DFT results

Compound  Space group  Functional  DOS near EF (about ±0.2 eV) [states/eV per atom]  Spin polarisation near the Fermi level [%]  max. atomic spin moment ms [μB]
hexagonal MoFe₇  P6̄m2  AM05  1.097  -13.12  1.003